Calculated properties

Crystal, System, Theory, Remark, Defect effective U parameter centered on charge state +3 [eV]
hafnium interstitial near the interface between monoclinic HfO2(001) and amorphous SiO2, "1.1 Å into the amorphous SiO2 from interface 2, bonded to 5 O at charge +4, bonded to 6 O at charge -2", DFT (r2SCAN), one site in one model; includes a wider rearrangement of the stack; the defect moves or rebonds away from this site; not converged with the cell's size; the same calculation in HSE06 missed its lab check, -1.32